At the HSE06 level, Hf4Fe3Ir (space group P4/mmm) (remark: doubtful) shows a formation energy of -0.30 eV per atom.
At the MS-PBEl level, zirconium disulphide (space group Fm-3m) shows a formation energy of -1.27 eV per atom. When ZrS2 (trigonal, P-3m1) is measured, the formation enthalpy is -569 kJ/mol, or -1.97 eV/atom.
At the PBEsol level, Mn2CoIrPt4 (space group P4/mmm) (m/n superlattice, m = 1, n = 1) shows a formation energy of -0.20 eV per atom.
According to LDA, Pb2CdSnSe2S2 (space group Pm) (m/n superlattice, m = 3, n = 3) (remark: doubtful: it includes the strain energy of another functional's geometry) has a formation energy of -0.57 eV per atom.
At the r2SCAN level, V10PtRh (space group Pmma) (m/n superlattice, m = 2, n = 2) shows a formation energy of -0.30 eV per atom.
At the LDA level, NbIrSi (space group F-43m) shows a formation energy of -0.72 eV per atom.
According to SG4, Ca2LaScCu2Se6 (space group Pm) (m/n superlattice, m = 1, n = 1) (remark: doubtful: it includes the strain energy of another functional's geometry) has a formation energy of -1.43 eV per atom.
At the SOGGA level, SrNi2Ge (space group R-3m) (remark: doubtful: it includes the strain energy of another functional's geometry) shows a formation energy of -0.42 eV per atom.
According to PBEsol, Ti2SnC MAX phase (space group P63/mmc) has a formation energy of -0.82 eV per atom.
At the r2SCAN level, Nb3S (space group Pm-3n) shows a formation energy of -0.25 eV per atom.
According to vdW-DF-cx, MnCu2Ag2ZnAl2 (space group P4mm) (1 + 1 superlattice) (remark: doubtful: it includes the strain energy of another functional's geometry) has a formation energy of -0.09 eV per atom.
According to HSE06, Mg4ZnHgAs4 (space group P3m1) (m/n superlattice, m = 1, n = 1) has a formation energy of -0.50 eV per atom.